First-principles data

compound & symmetry & theory & calculated band gap with spin-orbit coupling [eV] \\
\hline
Ga$_8$As$_7$P & F$\bar{4}$3m & hybrid DFT (HSE06) & 1.41 \\